Simulation summary

DFT (PBEsol) predicts that cation-ordered wurtzite Zn3WN4 (-1.2% biaxial strain parallel to (100)) (remark: doubtful) has an electron effective mass of 0.84 m_e. SCAN gives ordered Sc0.5In1.5BN3 (Cm) an electron effective mass of 0.21 m_e. DFT (PBE) gives Sc3In2Al3N8 (Cm) (+2.25% biaxial strain in the (010) plane, other dimensions held) (remark: doubtful) an electron effective mass of 1.45 m_e. GLLB-SC gives a 2D sheet of bismuth sulphide (biaxial strain ε_∥ = -1%) an electron effective mass of 0.19 m_e. PBE+D3(BJ) predicts that MoSeTe (P63mc) has an electron effective mass of 0.49 m_e. rev-vdW-DF2 predicts that SnSi5Ge6 (Cm) (ε_[010] = +1%, uniaxial) has an electron effective mass of 0.28 m_e. DFT (PBE) predicts that Ga6AlN7 (C2/m) (-0.5% biaxial strain parallel to (100)) (remark: doubtful) has an electron effective mass of 0.25 m_e. r2SCAN meta-GGA predicts that Sn3PtS8 (R-3m) has an electron effective mass of 0.49 m_e. DFT (PBEsol) predicts that CuMnO2 (P-1) (+2.4% biaxial strain parallel to (100)) has an electron effective mass of 0.89 m_e. r2SCAN meta-GGA predicts that Mg3Zn3S5Se (P3m1) (-2.25% uniaxial strain along [11-20], other dimensions held) has an electron effective mass of 0.23 m_e. DFT (PBEsol) predicts that lanthanum scandium oxide (P3m1) has an electron effective mass of 1.02 m_e. DFT (PBE) predicts that WMoO6 (P4mm) (remark: doubtful: the gap is so narrow that the bands may be inverted) has an electron effective mass of 0.23 m_e. DFT (PBEsol) gives Ga2B2N3P (Amm2) an electron effective mass of 0.25 m_e. DFT-LDA predicts that ZnN4H8Br2 (C2/m) (+1% biaxial strain in the (001) plane) has an electron effective mass of 0.56 m_e. r2SCAN+D3(BJ) predicts that Sn3S2Se4 (P-3m1) has an electron effective mass of 0.37 m_e. DFT (PBEsol) predicts that HfTiSn2O8 (P3m1) (+1.5% uniaxial strain along [0001]) (remark: doubtful) has an electron effective mass of 5.62 m_e.